Task: estimate the PBEsol ΔSCF on r2SCAN+rVV10 geometries result for a C atom (in C5H5O3Ru; bonded to H, 2 C and Ru; one of 3 alike) of the adsorbed product of the step O-Ru(C5H5)* + O3 → O-Ru(C5H5O3)* (earlier: RuCp2 binds at O-H and loses Cp as CpH) on (101) face of alpha-cristobalite SiO₂ carrying 4.9 hydroxyls per square nanometre as single silanols (coverage 0.61 per nm²) (remark: its lab check passed, but had no case like this; the product may have lower forms).
Answer: C 1s BE (vs. E_vac of the adsorbate-free surface, one-point calibration to experiment) 290.31 eV

Q: What does PBEsol ΔSCF on r2SCAN+rVV10 geometries give for a C atom (in C5H5Mg; bonded to H, 2 C and Mg; one of 5 alike) of the adsorbed product of the step O-H* + MgCp2 → O-Mg(C5H5)* + CpH on (-111)-oriented monoclinic HfO₂ with a hydroxylated surface holding 2.3 terminal OH, 2.3 bridged OH and 2.3 H₂O per square nanometre (coverage 0.76 per nm²) (remark: its lab check passed, but had no case like this; the product may have lower forms)?
A: The C 1s BE (vs. E_vac of the adsorbate-free surface, one-point calibration to experiment) is 288.93 eV.